intermetallic Mg12AuIn3 in P4/mmm; DFT (r2SCAN); real part of the relative permittivity at 633 nm -28; imaginary permittivity ε″ at 633 nm 14
InRuO4 (indium ruthenium oxide) in P2/c; DFT (r2SCAN); average Bader volume of In 11.5 Å3; average Bader volume of Ru 10.0 Å3; average Bader volume of O 12.1 Å3